r²SCAN+rVV10 run on triclinic C13H12N2O3 (space group P-1, #2) finished: C24 = -1.1 GPa, C25 = -1.8 GPa, C26 = -3.3 GPa, C34 = -5.3 GPa, C35 = 8.8 GPa, C36 = -1.0 GPa
r²SCAN run on rhombohedral Sr2CuO2Cl (space group R-3m, #166) finished: C11 = 89.5 GPa, C12 = 45.6 GPa, C13 = 36.2 GPa, C33 = 86.6 GPa, C44 = 17.6 GPa, C14 = 4.4 GPa
r²SCAN run on YAu2In2 (space group Pmmn) finished: C44 = 22.9 GPa, C55 = 23.7 GPa, C66 = 20.9 GPa
r²SCAN run on orthorhombic RhPO4 (space group Imma, #74) finished: C11 = 219 GPa, C12 = 54.1 GPa, C13 = 58.0 GPa, C22 = 288 GPa, C23 = 43.8 GPa, C33 = 316 GPa
r²SCAN run on monoclinic Ca3Pd3Al8 (space group C2/m, #12) finished: C11 = 150 GPa, C12 = 39.0 GPa, C13 = 46.2 GPa, C22 = 167 GPa, C23 = 60.4 GPa, C33 = 152 GPa
r²SCAN run on orthorhombic Sc2PdPtGa4 (space group Amm2, #38) finished: C44 = 42.5 GPa, C55 = 71.0 GPa, C66 = 86.1 GPa
r²SCAN run on monoclinic Mg2Rh2Ga3 (space group C2/m, #12) finished: C11 = 131 GPa, C12 = 74.1 GPa, C13 = 56.9 GPa, C22 = 148 GPa, C23 = 96.4 GPa, C33 = 156 GPa
r²SCAN+rVV10 run on triclinic C9H11AlO2S (space group P-1, #2) finished: C24 = 1.4 GPa, C25 = -0.3 GPa, C26 = 0.1 GPa, C34 = -3.2 GPa, C35 = -1.3 GPa, C36 = -0.1 GPa
r²SCAN+U run on tetragonal BaYCuFeO5 (space group P4mm, #99) finished: C11 = 272 GPa, C12 = 162 GPa, C13 = 71.0 GPa, C33 = 115 GPa, C44 = 53.7 GPa, C66 = 127 GPa
r²SCAN run on BaAgCrSe3 (space group P21/m) finished: C44 = 29.4 GPa, C55 = 21.2 GPa, C66 = 38.1 GPa, C15 = -6.2 GPa, C25 = -3.2 GPa, C35 = 8.8 GPa
r²SCAN run on BaTeF6 (space group P21/c) finished: C11 = 66.2 GPa, C12 = 18.4 GPa, C13 = 21.2 GPa, C22 = 48.3 GPa, C23 = 27.3 GPa, C33 = 61.9 GPa
r²SCAN+rVV10 run on monoclinic ordered Zr0.5Ti0.5S2 (space group C2/m, #12) finished: C44 = 51.4 GPa, C55 = 33.9 GPa, C66 = 19.2 GPa, C15 = -9.9 GPa, C25 = -6.8 GPa, C35 = -37.9 GPa
r²SCAN+U+rVV10 run on monoclinic CuCoF6 (space group C2/m, #12) finished: C46 = 1.8 GPa
r²SCAN+rVV10 run on tetragonal Pb9TiO11 (space group P4, #75) finished: C16 = -31.2 GPa
r²SCAN run on Ba2SrCaRh (space group P4/mmm) finished: C11 = 35.5 GPa, C12 = 10.7 GPa, C13 = 12.7 GPa, C33 = 35.0 GPa, C44 = 12.0 GPa, C66 = 9.8 GPa
r²SCAN run on hexagonal LaSc2Cu6 (space group P6/mmm, #191) finished: C11 = 146 GPa, C12 = 101 GPa, C13 = 64.2 GPa, C33 = 82.0 GPa, C44 = 20.2 GPa
r²SCAN run on La2MgRu2 (space group C2/c) finished: C11 = 98.8 GPa, C12 = 38.0 GPa, C13 = 46.3 GPa, C22 = 96.1 GPa, C23 = 58.7 GPa, C33 = 84.4 GPa
r²SCAN+rVV10 run on triclinic C14H20N2O10 (space group P-1, #2) finished: C45 = -1.6 GPa, C46 = -0.9 GPa, C56 = 4.4 GPa
r²SCAN run on cubic Sr3Rh4Zn4 (space group I-43m, #217) finished: C11 = 126 GPa, C12 = 59.1 GPa, C44 = 39.3 GPa
r²SCAN+U run on Mg2NiTa2O8 (space group C2/c) finished: C11 = 249 GPa, C12 = 110 GPa, C13 = 103 GPa, C22 = 269 GPa, C23 = 114 GPa, C33 = 295 GPa
r²SCAN+U run on orthorhombic SrNiPdO4 (space group Imma, #74) (remark: elastically unstable) finished: C11 = 150 GPa, C12 = 55.7 GPa, C13 = 141 GPa, C22 = 197 GPa, C23 = 123 GPa, C33 = 197 GPa
r²SCAN run on orthorhombic LaRu2RhB2 (space group Cmmm, #65) finished: C44 = 71.5 GPa, C55 = 108 GPa, C66 = 122 GPa
r²SCAN run on orthorhombic Sr4PdZn3 (space group Pmm2, #25) finished: C11 = 40.0 GPa, C12 = 21.5 GPa, C13 = 23.7 GPa, C22 = 51.5 GPa, C23 = 22.7 GPa, C33 = 32.1 GPa
r²SCAN run on cubic SmTl (space group Pm-3m, #221) finished: C11 = 70.1 GPa, C12 = 55.1 GPa, C44 = 34.8 GPa